| crystal | space group | theory | V/N [Å^3/atom] |
|---|---|---|---|
| tetragonal Ta2Ir3Pt3B2 | No. 99 | DFT-r2SCAN | 14.8 |
| CuCoAl2 | P4/mmm | DFT-r2SCAN | 12.1 |